Simulation summary

r2SCAN+rVV10 run on tetragonal PbTiO3(001) film (space group P4mm) between two short-circuited SrO-terminated SrRuO3(001) electrodes, 17 cation planes thick, ending in TiO2, cubic perovskite SrRuO3 strained to fit the film, abrupt single-domain model, at the interface that the polarization points away from (remark: not checked against measurements) finished: areal density of contacts from the film's Ti to the electrode's Sr = 26.6 per nm², shortest length of contacts from the film's Ti to the electrode's Sr = 3.36 Å, mean length of contacts from the film's Ti to the electrode's Sr = 3.36 Å, areal density of contacts from the film's Pb to the electrode's Sr = 6.6 per nm², shortest length of contacts from the film's Pb to the electrode's Sr = 3.98 Å, mean length of contacts from the film's Pb to the electrode's Sr = 3.98 Å